{"formula": "TiNaKO₃", "sg": "C2/c", "case": "300 K", "xc": "DFT (r2SCAN)", "median group velocity of heat-carrying phonons along the direction of lowest thermal conductivity [km s⁻¹]": 2.2, "median relaxation time τ of the heat carriers in the most thermally resistive direction [ps]": 6.4}
{"formula": "pseudo-hollandite Cr₅RbSe₈", "case": "600 K", "xc": "DFT (r2SCAN)", "median vg (heat carriers, highest-κ direction) [km s⁻¹]": 1.5, "median lifetime of heat-carrying phonons along the direction of highest thermal conductivity [ps]": 2.3}